{"formula": "Zn₃S₂Se", "sg": "I4̄m2", "xc": "r2SCAN+D3(BJ)-ATM", "theoretical largest spacing between adjacent energy levels near the Fermi level [eV]": 2.369, "theoretical occupied-unoccupied gap [eV]": 2.369}
{"formula": "Ga₈P₃As₅", "sg": "Cm", "case": "neutral P on the As site (site 2 of 5), vs. pure elements, 32 atoms/cell", "xc": "GGA-PBEsol", "formation energy E_f [eV]": -0.19}
{"formula": "Ru₃RhAl₄", "sg": "Fmmm", "xc": "BEEF-vdW", "volume per atom [Å³/atom]": 13.6}
{"formula": "Y₄CS₂", "sg": "Cmmm", "xc": "OFR2", "theoretical E_gap [eV]": 0.00}